Calculated properties

amorphous InGaZnO4 with 6.9 OH/nm², gain peak (mostly the Si-H stretch of SiH3 bonded to O; the 3rd highest in wavenumber of 3 such) in the infrared difference spectrum (after less before, reacting groups only, field normal to the surface, 20 cm-1 line width) of the step O-H* + SiH3(NiPr2) → O-SiH3* + HNiPr2, A_cell = 1.2 nm² by r2SCAN+rVV10 (remark: not checked against measurements; one small patch, and a learned potential made the glass; the product may have lower forms) → integrated absorption intensity A gained per cell, as for one IR line of equal height 1.9 km/mol
monoclinic HfO2 (P21/c), C on O's site next to La on Hf's site, on the O site with 3 Hf neighbours at a mean 2.08 Å, net spin 2 μB at charge +1 and 1 μB at charge 0, in a metastable form at charge 0 by HSE06 (remark: it has rearranged away from the named sites; one charge is never the lowest (negative U); such values missed their lab check) → full width at half maximum of the emission band at 0 K for electron capture at charge +1 0.46 eV
α-quartz silica, Zr–Ga complex (Zr(Si)–Ga(Si)), M_tot = 2 μ_B at q = +1, M_tot = 1 μ_B at q = 0, metastable state at q = +1 by HISS (remark: the same atoms are lower as another defect; from an extrapolated curve; such barriers missed their lab check, and real ones can be far lower) → classical barrier for hole capture at charge state 0 (configuration-coordinate diagram) 0.09 eV, Eb (Marcus), hole capture, q = 0 0.10 eV
2H-aluminum nitride, O–Li complex (O(N)–Li(Al)), charge +1, spin 1, about Cs symmetry, nucleus: Al with 4 N at 1.87 to 1.89 Å, 1.89 Å from the atom with the most spin, mean of 2 alike, the lower in isotropic coupling's size of 2 such by HSE06 (remark: the isotropic part lacks core polarization) → smallest-magnitude principal component of A(²⁷Al) -11.5 MHz, intermediate-magnitude principal value of the ²⁷Al hyperfine tensor -13.4 MHz, principal ²⁷Al hyperfine coupling of largest magnitude -13.8 MHz
Si(100)-(2×1), with one H on each dimer atom, after adding 2.5 HCl per nm², one impact of a neutral 25 eV Ar atom, normal incidence, impact line 0.89 Å from a H atom 0.8 Å below the top and 0.40 Å from a Si atom 2.1 Å below the top, slab at 0 K by r2SCAN (remark: not checked against measurements; a longer run might end differently; one trajectory, not a mean) → lasting change in total energy on going from the undisturbed target and free incident particle to the relaxed target plus any departed particles at rest 3.22 eV
the reaction Ir(C2H4)2(acac)* → Ir(C2H4)2* + acac* on Ir(211) precovered with 6.6 CH3 per nm², 1.82 nm² cell, acac: acetylacetonate by harmonic transition-state theory on rev-vdW-DF2 (remark: this method missed its lab check on clean surfaces' barriers; the barrier may be far too high, as the path may not begin at the reactant's lowest pose; DFT didn't follow the whole path; may be too fast, as any rise to the separated fragments isn't counted) → log10 kf(200 °C) in s⁻¹ 2.2, log10 kf(300 °C) in s⁻¹ 3.6, log10 kf(400 °C) in s⁻¹ 4.6
Mn/TaC(100) (single adatom, bare surface) by r2SCAN+rVV10 → dTS(ad–C), shortest, lowest-barrier hop 2.47 angstrom, Δz from the clean surface's topmost atom, at the saddle point of the hop with the lowest activation energy 1.97 angstrom, Bader partial charge at the lowest-barrier hop's transition state 0.29 e, absolute Hirshfeld spin moment of the adatom at the saddle point of the easiest hop 4.62 Bohr magnetons
reaction Rh(cod)(Cp)* → Rh(cyclo[CCH2CH2CHCHCH2CH2CH])(Cp)* + H* on Rh(211) precovered with 7.9 NH per nm², 1.78 nm² cell, cod: 1,5-cyclooctadiene by RPBE//rev-vdW-DF2 (remark: the reactant is unbound in this method, so this means little) → forward barrier Ea,fwd, referenced to the adsorbed reactant 1.89 eV
hydroxylated hexagonal La2O3(0001) with a surface OH concentration of 10.0 × 10¹⁴ cm⁻², surface O atom (bonded to H and 2 La, and to Ta of the adsorbate; 0.1 Å above the adsorbate-free surface's top heavy atom) beside the adsorbed product of the step O-Ta(NtBu)(NEt2)2* + H2O → O-Ta(NtBu)(NEt2)(OH)* + HNEt2 (earlier: Ta(NtBu)(NEt2)3 binds at O-H and loses NEt2 as HNEt2), surface coverage 0.83 nm⁻² by r2SCAN on r2SCAN+rVV10 geometries (remark: one of several forms of this termination; the surface is metastable, as it has a lower form; the product may have lower forms) → Bader charge on O in the ground state -1.31 e
reaction Ti(NH3)Cp2* → Ti(NH2)Cp2* + H* on N/Ti-terminated TiN(100) by harmonic transition-state theory on rev-vdW-DF2 (remark: this method missed its lab check on barriers; the barrier may be far too high, as the path may not begin at the reactant's lowest pose) → log10 kf(200 °C) in s⁻¹ 5.4, log10 kf(300 °C) in s⁻¹ 6.7, log10 kf(400 °C) in s⁻¹ 7.5, 300 °C reverse rate constant per site at unit coverages, log10(k/s⁻¹) -0.5
the reaction AlHCl* → AlH* + Cl* on Al/Cu-terminated θ-CuAl2(101) by rev-vdW-DF2 (remark: this method puts whole depositions too far uphill) → reaction energy relative to isolated adsorbed species, without coadsorbate interactions 0.12 eV
SiHCl3* scission to SiCl3* + H* over Ni-terminated δ-phase Ni2Si (100) (lattice axes b < a < c) carrying 5.7 preadsorbed CO per nm², lateral cell area: 1.05 nm² by harmonic transition-state theory on rev-vdW-DF2 (remark: this method missed its lab check on clean surfaces' barriers; the layer rearranges into a higher form than its reference, and a lower one may exist; may be too fast, as any rise to the separated fragments isn't counted) → log10 of the unblocked reaction probability per gas-surface encounter at 300 °C (no blocking by the layer) -0.1
amorphous In2O3 with an amorphous HfO2 overlayer, O atom (bonded to 1 O at 1.42 Å and 2 In at 2.20 to 2.22 Å; 3.6 Å from the defect's centre; 3.1 Å into the amorphous In2O3 from the interface) at an In vacancy with added 3 H (charge +6; 3.0 Å into the amorphous In2O3 from the interface) in a stack by HSE06 ΔSCF (remark: atoms' shifts narrowly missed their lab check; one small model of the interface; includes a wider rearrangement of the stack; an unsure alignment) → O 1s BE shift vs. the same atom without the defect 3.69 eV
amorphous InZnO_x (In/Zn = 5/1), O atom (bonded to 3 In; 3.32 Å from the defect) at an O vacancy holding two H (charge +2; as one H on metal and a hydroxyl; the missing O was bonded to 2 In and 1 Zn; nearest metals Zn at 1.8 Å, In at 2.2 Å, In at 2.5 Å, In at 3.4 Å and In at 3.4 Å) by r2SCAN (remark: such values missed their lab check; a learned potential made the glass; the sign means little, as η is near 1) → ¹⁷O quadrupole coupling constant (C_Q) -4.07 MHz, quadrupolar asymmetry parameter ηQ 0.98
Ir(C2H4)2Cp adsorbed on Si-terminated IrSi(011) (axes b < a < c) by rev-vdW-DF2 (remark: this method missed its lab check) → formation energy (against Ir(C2H4)2Cp(g)) -1.80 eV
the aqueous cleavage of the Si-O bond of Si(OH)3-OPO(OH)2 (a cluster model of phosphosilicate glass) by HO2⁻ (keeping its O-O bond), 3 further explicit waters, etchant at 1 mol/L, associative path by ωB97M-V/SMD//B3LYP-D4 (remark: this method missed its lab check) → ΔE‡_elec(gas) contribution to ΔG‡ (25 °C) 72.3 kJ/mol, ΔΔG‡_solv (continuum model, 25 °C) -8.3 kJ/mol, ΔZPE‡ at 25 °C -6.5 kJ/mol, thermal enthalpy contribution to ΔG‡ at 25 °C -4.9 kJ/mol, entropy correction (-TΔS) to the Gibbs activation energy at 25 °C 11.4 kJ/mol
hydroxylated rutile SnO2(110) (4.7 terminal OH nm⁻², 4.7 bridging OH nm⁻²), reaction O-H* + SnMe(NMe2)3 → O-Sn(NMe2)3* + CH4 (first ligand exchange), lateral cell area of 1.29 nm² by rev-vdW-DF2//r2SCAN+rVV10 (remark: r2SCAN+rVV10 missed its lab check on barriers; a barrierless path may exist; a lower path may exist; other bonds change too; sensitive to the slab's thickness) → reverse reaction barrier relative to the adsorbed product state 2.38 eV
wurtzite gallium nitride, In–B complex (In(Ga)–B(Ga)), charge 0, C1 symmetry, local vibrational mode: the 6th highest of 7 found about its light atoms, in a phonon gap by r2SCAN (remark: its lab check passed, but had no case like this; the defect has a further local mode, which wasn't calculated) → change in harmonic wavenumber when the defect's boron-11 atom is replaced by boron-10 4.6 cm^-1
hydroxylated α-Al2O3(1-102), with 4.1 terminal OH and 4.1 bridging OH per nm², band of the bend of OH bonded to Al (one mode per cell) at the reacting site before the step O-H* + SiMe3(NMe2) → O-SiMe3* + HNMe2, 1.2 nm² cell by PBEsol (remark: not checked against measurements; rough, from few k-points) → infrared intensity per cell, sum of the two in-plane polarizations 150 km/mol
bare AlN(10-10), neutral P atom on N's site, lateral cell area of 1.23 nm² by r2SCAN+rVV10 → average bond length between P in the outermost atomic layer and its host neighbors 2.31 angstrom, mean P–host bond length d_avg at a site in the second atomic layer 2.27 angstrom, d_mean of the P–host bonds, P in the 3rd atomic layer 2.37 angstrom, average phosphorus–host bond distance in the fourth atomic layer 2.20 angstrom, average P–host bond length for P in the sixth atomic layer 2.19 angstrom
amorphous InGaO_x (In/Ga = 1/5), O atom (bonded to 3 Ga; 3.05 Å from the defect) at interstitial H (charge -1; as a hydroxyl; nearest metals Ga at 2.3 Å, Ga at 2.5 Å, Ga at 2.6 Å, Ga at 2.7 Å and Ga at 2.7 Å) by HSE06 on r2SCAN geometries (remark: such values missed their lab check; a learned potential made the glass; metals trap two of the electrons, and in HSE06 such forms are almost never as stable as charge +1; includes a lasting rearrangement of the glass) → ¹⁷O quadrupole coupling constant (C_Q) 6.31 MHz
gaseous Rh(acac)(C2H4)2, name: (acetylacetonato)bis(ethylene)rhodium by binary-encounter-Bethe (BEB) theory on G0W0 levels//ωB97X-D3(BJ) (remark: not checked against measurements) → total electron impact ionisation cross-section at 50 eV 33.7 Å², total electron impact ionisation cross-section at 70 eV 35.7 Å², total electron impact ionisation cross-section at 100 eV 34.9 Å², total electron impact ionisation cross-section at 200 eV 28.0 Å², total electron impact ionisation cross-section at 500 eV 16.6 Å², total electron impact ionisation cross-section at 1000 eV 10.1 Å²
4H-silicon carbide (No. 186), Rh at an interstitial site (Rh(i)), 4H polytype, charge 0, spin 1/2, about C1 symmetry, nucleus: Si with 4 C at 1.85 to 2.01 Å and 1 Rh at 2.30 Å, 1.93 Å from the atom with the most spin by HSE06 (remark: the isotropic part lacks core polarization) → ²⁹Si isotropic hyperfine coupling constant 15.8 MHz, A_dip(²⁹Si) (A∥ = A_iso + 2A_dip) 0.46 MHz
amorphous In-Ga-Zn oxide (In:Ga:Zn = 2:1:2), O atom (bonded to 1 Ga and 3 Zn; 2.92 Å from the defect) at an O vacancy (charge +2; the missing O was bonded to 3 In and 1 Zn; nearest metals Zn at 2.0 Å, In at 2.2 Å, In at 2.6 Å, Zn at 2.8 Å and In at 3.2 Å) by r2SCAN (remark: not checked against measurements; a learned potential made the glass; without the cell's charged background, about 0.2 eV higher per unit of positive charge; with the core hole its sign may differ) → O 1s binding energy shift in the initial-state approximation, relative to the O mean in the pristine film 0.17 eV, O 1s binding energy shift in the initial-state approximation, relative to the same atom without the defect 0.29 eV
V solute atom at the [1-10]-axis Σ3 symmetric tilt CSL boundary on the (111) plane of bcc Mo, 1 solute atom per 0.69 nm² by PBEsol (remark: only its sign in r2SCAN was checked against measurements) → Rice-Wang change in cleavage work per impurity atom (negative when embrittling), impurity left in place on cleavage 0.17 eV
anatase titanium dioxide, Zn-on-Ti substitution (Zn(Ti)), charge -1, spin 1/2, about C2v symmetry, nucleus: Ti with 6 O at 1.84 to 2.07 Å, 2.07 Å from the atom with the most spin, mean of 2 alike by r2SCAN on HSE06 geometries (remark: this charge is never the stable one; in a test radical the isotropic part was over 25% off the all-electron value) → A_iso(⁴⁷Ti) 4.97 MHz, dipolar hyperfine constant T for ⁴⁷Ti (A∥ = a_iso + 2T) -0.23 MHz
decomposition Ti(CH3)Cl* → TiCl* + CH3* on Si/Ti-terminated C54-structured TiSi2(131) (axes a < b < c) by harmonic transition-state theory on optB88-vdW//rev-vdW-DF2 (remark: the same calculation in rev-vdW-DF2 missed its lab check on barriers; the surface itself rearranges) → log10 kf(200 °C) in s⁻¹ 0.9, log10 kf(300 °C) in s⁻¹ 3.1, log10 kf(400 °C) in s⁻¹ 4.7, 300 °C reverse rate constant per site at unit coverages, log10(k/s⁻¹) 10.9
a free-standing (101) film of 6 cation layers cut from tetragonal (P42/nmc) ZrO2, indexed on a 3.6 × 3.6 × 5.2 Å cell, bare, doped with 1 Zn for Zr and 1 O vacancy per 45 Å² cell, dopants in the middle layers by r2SCAN+rVV10 (remark: not checked against measurements; the doped film is only metastable; the k-mesh can miss a band edge) → IP (surface with the higher vacuum level) 7.16 eV, ionization energy (IE) on the side with the lower vacuum energy 6.87 eV, higher-vacuum-level-side electron affinity 2.93 eV, lower-vacuum-level-side electron affinity 2.65 eV, computed E_gap (counting any surface states) 4.2 eV
cubic gallium arsenide, vacancy–Te complex (V(Ga)–Te(As)), total magnetic moment 2 μB for q = 0 and 1 μB for q = -1 by HSE06 → mass-weighted structural difference ΔQ = (Σ mi ΔR_i²)^½ between charge states 0 and -1 3.02 amu^½ Å, max. atomic displacement, 0/-1 0.12 angstrom
reaction Ru(cymene)(chd)* → Ru(chd)* + cymene* on Ru(10-15) precovered with 5.9 O per nm², 1.69 nm² cell, chd: 1,3-cyclohexadiene, cymene: p-cymene by harmonic transition-state theory on optB88-vdW//rev-vdW-DF2 (remark: the same calculation in rev-vdW-DF2 missed its lab check on clean surfaces' barriers; the layer rearranges into a higher form than its reference, and a lower one may exist; an adsorbate's ring lies on the surface, and has nearly left its metal; an adsorbed state may be short-lived; it may split as it lands; the barrier may be far too high, as the path may not begin at the reactant's lowest pose; the search may have missed a lower arrangement of the layer; the path may rise further; only an estimate, as no saddle converged; may be too fast, as any rise to the separated fragments isn't counted) → log10 kf(200 °C) in s⁻¹ 7.0, log10 kf(300 °C) in s⁻¹ 8.1, log10 kf(400 °C) in s⁻¹ 8.8
gaseous Y(NMe2)2, name: bis(dimethylamido)yttrium by ωB97M-V//ωB97X-D3(BJ) (remark: not checked against measurements) → EA (adiabatic) 0.76 eV
amorphous In-Ga-Zn oxide (In:Ga:Zn = 5:1:6), Zn atom (bonded to 4 O; 3.65 Å from the defect) at an O vacancy holding one H (charge -1; as H on metal; the missing O was bonded to 2 In and 1 Ga; nearest metals Ga at 1.6 Å, In at 1.7 Å, In at 2.4 Å, Zn at 3.3 Å and Zn at 3.7 Å) by HSE06 on r2SCAN geometries (remark: such values missed their lab check; a learned potential made the glass; it may ionize in a larger cell; metals trap two of the electrons, and in HSE06 such forms are almost never as stable as charge +1) → ⁶⁷Zn quadrupolar coupling constant C_Q 18.8 MHz